First-principles data

Formula, Space group, Functional, Remark, Energy relative to the composition-weighted average of BaIrO4 and CaIrO4 in their C2/c forms [meV per atom]
BaCaIr2O8, C2, r2SCAN meta-GGA, doubtful: the cell and its end members may not have kept one structure, 23.89